With TASK, we obtain for interstitial C near the interface of amorphous Al2O3 on amorphous InGaZn4O7 (1.8 Å into the amorphous InGaZn4O7 from interface 1, bonded to 3 O at charge +4, bonded to 1 O + 2 Zn at charge 0) (remark: one site in one model; a metastable level in HSE06; the glass itself may hold the carrier; not converged with the cell's size; its depth differs with its charge; the same calculation in HSE06 missed its lab check) a Fermi level above the amorphous InGaZn4O7 VBM at which charge states +3 and +2 have equal formation energy of 0.27 eV. With TASK, we obtain for V_O–N complex near the a-HfO2/a-InGaZn4O7 interface (within non-crystalline HfO2, 0.2 Å from interface no. 1) (remark: one site in one model; the passivant doesn't stay bonded at the defect; a nearby site is lower; a lower state of another sort isn't counted; includes a wider rearrangement of the stack; the same calculation in HSE06 missed its lab check) a Fermi level above the amorphous InGaZn4O7 VBM at which charge states +5 and +4 have equal formation energy of 0.96 eV and a Fermi level above the amorphous InGaZn4O7 VBM at which charge states +5 and +2 have equal formation energy of 0.77 eV.